First-principles data

compound  symmetry  method  high-frequency dielectric constant ε_∞ (r2SCAN)
In5As3Se3  Pmm2  DFT (r2SCAN)  9.13